When V3CrAl5 [No. 44] is calculated with GGA-PBEsol, the average distance from Cr to its 12 nearest neighbors is 2.681 Å.